DFT results

When the point defect Te_Se (next to 2 Al and 1 As) in AlAsSe3 in C2/m (1 of 18 replaced) is calculated with r2SCAN+D3(BJ), the lattice constant b is 3.534 Å, the lattice constant c is 10.23 Å, the mean distance from the doped site to its 3 nearest neighbours is 2.681 Å and the change in volume per atom is 2.123 %.